| compound | space group | system | functional | remark | result | expt. |
|---|---|---|---|---|---|---|
| monoclinic ordered Mg₀.₅Zn₀.₅O | C2/m | (010) face, d_slab = 7.6 Å | HSE06@PBE | - | calculated energy gap 2.45 eV | Mg0.5Zn0.5O (alloy): band gap = 4.5 eV (film) |
| SnGe₃N₂Br₂ | - | freestanding sheet | SCAN | doubtful: it includes the strain energy of another functional's geometry | mixing energy relative to isostructural Sn₂NBr and Ge₂NBr sheets 15.97 meV/atom | - |
| trigonal ZrCr₃Al₂C₂ | P3m1 | Cr-site vanadium (site 1 of 3), on 1 of 12 sublattice sites | PBEsol | - | near-E_F spin polarization 4.51 % | - |
| orthorhombic RhIrO₄ | Cmmm | (100) face, d_slab = 12.8 Å | r2SCAN | - | DOS near E_F (about ±0.2 eV) 0.648 states/eV per atom | - |
| monoclinic MgLa₆In | Cm | (010) face, d_slab = 5.6 Å | PBE | - | average nearest-neighbor distance ⟨d_NN⟩ 3.404 angstrom; film thickness measured between the outermost atomic centers 3.728 angstrom; minimum atomic pair distance r_min 3.328 angstrom | - |
| NiIrSi2 | Pmn21 | (100) surface, 5.2 Å film | PBEsol | - | surface formation energy 2.22 J/m² | - |
| InBNSb | P3m1 | Si substituting for Sb, under -1.2% of biaxial strain in the (0001) plane (on the ordered crystal's own axes), 1 in 9 | PBEsol | - | a-axis length 3.555 angstrom; lattice constant c 6.098 angstrom; doped-site bond distance d_avg, averaged over the 3 nearest neighbours 2.069 angstrom; change in cell volume per atom -0.680 % | - |
| monoclinic ordered SnS₀.₅Se₁.₅ | P2₁/m | freestanding sheet, 2L | PBEsol+D3(BJ) | - | E_vac − E_VBM 6.00 eV | - |
| cubic manganese(II) chromite | F4̄3m | neutral O-site vacancy (site 1 of 2), 28 atoms per supercell | PBEsol | - | total spin moment per cell 24 μB; largest local spin magnetic moment μ_spin 3.826 μB | - |
| rutile molybdenum(IV) oxide | P4₂/mnm | (100) face, d_slab = 9.3 Å | PBE | - | surface formation energy 1.31 J/m² | - |
| Ge₅CP₆ | - | freestanding sheet | PBE | - | E_vac − E_VBM 5.54 eV | - |
| orthorhombic Ni₂InSb | Pmn2₁ | (100) face, d_slab = 3.8 Å | r2SCAN | - | DOS near E_F (about ±0.2 eV) 0.691 states/eV per atom | - |